Calculated properties

La2Ti2O7 (space group P21), (100) surface, ending in TiO2 over TiO by r²SCAN -> calculated band gap at the surface 3.31 eV